formula  space group  theory  remark  magnetic moment [μB/atom]
Al₂BaTe₄  P4/nbm, no. 125  r2SCAN+rVV10  -  0.0
InSbS2  Pm  r2SCAN+rVV10  -  0.0
Ga₃GeCN₃  Pm, no. 6  HSE06 hybrid DFT  -  0.0
Ti₆₃Ca  Fmm2, no. 42  r2SCAN meta-GGA  -  0.0
Th₂K₂Se₅  Cmcm, no. 63  r2SCAN+rVV10  -  0.0
InHo₅Te₄  I4/m, no. 87  r2SCAN+rVV10  4f moments left out  0.0
SnNi₇B₁₆O₃₂  C2, no. 5  r2SCAN+U  -  0.0
Sn₃AgSe₄  Cmmm, no. 65  r2SCAN+rVV10  -  0.0